{"compound": "AgPdSrGe2", "space_group": "No. 22", "method": "DFT (PBEsol)", "density of states N(E) averaged over approximately EF ± 0.4 eV [states/eV per atom]": 0.448}
{"compound": "Ga3Sc6CdMg2", "space_group": "No. 65", "method": "hybrid DFT (HSE06)", "theoretical E_gap [eV]": 0.00}
{"compound": "Al2TeSBr2", "space_group": "No. 2", "method": "SCAN+rVV10", "enthalpy of formation [eV/atom]": -1.14}
{"compound": "Zr4CN3", "space_group": "No. 166", "system": "under 6 GPa", "method": "DFT (r2SCAN)", "volumetric strain [%]": -2.241}
{"compound": "Ga4WHf", "space_group": "No. 216", "method": "hybrid DFT (HSE06)", "enthalpy of formation [eV/atom]": 0.08}
{"compound": "Ru6Mo2CrSi3", "space_group": "No. 71", "method": "hybrid DFT (HSE06)", "remark": "doubtful: the cell isn't fully relaxed", "density of states N(E) averaged over approximately EF ± 0.4 eV [states/eV per atom]": 0.265, "spin polarization P close to the Fermi level [%]": 92.59, "maximum local spin moment [Bohr magnetons]": 2.952}
{"compound": "MgTe", "space_group": "P42/mnm", "system": "at 2 GPa", "method": "DFT (PBEsol)", "volumetric strain [%]": -5.924}
{"compound": "Au4Ni", "space_group": "No. 87", "method": "WC", "theoretical E_gap [eV]": 0.00}
{"compound": "Sn2SiGe5", "space_group": "No. 8", "method": "vdW-DF2", "remark": "without LO-TO splitting", "ω_max(Γ) [cm⁻¹]": 311}
{"compound": "BeRbCl3", "space_group": "No. 36", "system": "+0.8% [001] uniaxial strain", "method": "DFT (r2SCAN)", "average volume per atom [Å3/atom]": 27.1}
{"compound": "Al2SrS4", "space_group": "No. 97", "system": "biaxially strained by +0.8% in the (110) plane", "method": "r²SCAN+D3(BJ)", "remark": "without LO-TO splitting", "ω_max(Γ) [cm⁻¹]": 517}
{"compound": "SnHf2", "space_group": "No. 139", "method": "N12", "remark": "without LO-TO splitting", "ω_max(Γ) [cm⁻¹]": 157}
{"compound": "SnCaAg2Cl6", "space_group": "No. 146", "method": "r²SCAN+SOC", "average volume per atom [Å3/atom]": 26.6}
{"compound": "CdLi2I4", "space_group": "No. 111", "system": "biaxially strained by +2.4% in the (001) plane", "method": "r²SCAN+D3(BJ)-ATM", "lowest zone-centre optic mode frequency (negative when imaginary) [cm⁻¹]": 40.09, "average high-frequency dielectric constant": 3.510, "directionally averaged long-wavelength refractive index": 1.873, "linear birefringence (e-ray index minus o-ray index)": -0.009}
{"compound": "Zn2SiO4", "space_group": "P-3m1", "experimental value": "Zn2SiO4 (willemite): static permittivity 6.6 (ceramic, millimeter-wave frequency)", "method": "SOGGA", "low-frequency dielectric constant": 12.0}
{"compound": "PdNiZr4", "space_group": "No. 123", "method": "TM", "remark": "doubtful: it includes the strain energy of another functional's geometry", "enthalpy of formation [eV/atom]": -0.34}
{"compound": "TlMgO6I", "space_group": "No. 149", "system": "under 12 GPa", "method": "DFT-LDA", "lowest zone-centre optic mode frequency (negative when imaginary) [cm⁻¹]": 70.07}
{"compound": "Ti3ZrS8", "space_group": "No. 166", "system": "under 3 GPa", "method": "DFT (r2SCAN)", "average volume per atom [Å3/atom]": 19.7}
{"compound": "zircon VLuO4", "system": "biaxially strained by +1.6% in the (001) plane", "method": "SevenNet-0+D3(BJ) (machine-learned potential)", "lowest zone-centre optic mode frequency (negative when imaginary) [cm⁻¹]": 88.48}
{"compound": "AuK2Br4", "space_group": "No. 123", "method": "HSEsol", "remark": "doubtful: a missing or small moment may come from starting with too little spin, or none", "theoretical E_gap [eV]": 0.00}
{"compound": "HgCd2SeTe2", "space_group": "No. 8", "system": "+2.25% shear, axes [001] and [010]", "method": "LAK", "theoretical Eg (direct) [eV]": 0.578}
{"compound": "V2YLaO8", "space_group": "No. 119", "method": "DFT (PBEsol)", "lowest zone-centre optic mode frequency (negative when imaginary) [cm⁻¹]": 77.32, "average high-frequency dielectric constant": 4.294, "directionally averaged long-wavelength refractive index": 2.072, "linear birefringence (e-ray index minus o-ray index)": 0.217}
{"compound": "AgBaI2Br", "space_group": "No. 5", "method": "r²SCAN+D3(BJ)", "enthalpy of formation [eV/atom]": -1.63}
{"compound": "Sn2RuCo3Mn2", "space_group": "No. 69", "method": "MACE-MPA-0 (machine-learned potential)", "K0 [GPa]": 182}
{"compound": "V2FePd5", "space_group": "I4/mmm", "method": "DFT (r2SCAN)", "remark": "doubtful", "Hill shear modulus [GPa]": 72.60, "Young's modulus E in the Hill approximation [GPa]": 190.7, "elastic stiffness constant C11 [GPa]": 218.7, "elastic stiffness constant C12 [GPa]": 145.1, "elastic stiffness constant C13 [GPa]": 137.6, "elastic stiffness constant C33 [GPa]": 258.8}
{"compound": "Al4GaP2As3", "space_group": "No. 119", "system": "-0.75% [110] uniaxial strain", "method": "DFT (PBEsol)", "average volume per atom [Å3/atom]": 21.7}
{"compound": "Nb2Sr2O7", "space_group": "No. 36", "experimental value": "band gap 4.0 eV (layered perovskite)", "method": "DFT-LDA", "theoretical E_gap [eV]": 2.62}
{"compound": "Ni2RuW", "space_group": "No. 139", "method": "LAK", "average volume per atom [Å3/atom]": 13.0}
{"compound": "BiCu2LaO2S2", "space_group": "No. 99", "method": "DFT (PBEsol)", "lowest zone-centre optic mode frequency (negative when imaginary) [cm⁻¹]": 56.55}
{"compound": "In3Mg", "space_group": "No. 69", "method": "DFT-LDA", "density of states N(E) averaged over approximately EF ± 0.4 eV [states/eV per atom]": 0.396}
{"compound": "Ta2Si", "space_group": "I4/mcm", "system": "-1.5% biaxial strain in the (001) plane", "experimental value": "unstrained Ta2Si (I4/mcm): band gap 0 eV (metallic, no gap)", "method": "r²SCAN+rVV10", "theoretical E_gap [eV]": 0.00}
{"compound": "V3GaN", "space_group": "Cmcm", "method": "PET-OMat-S (machine-learned potential)", "average volume per atom [Å3/atom]": 12.0}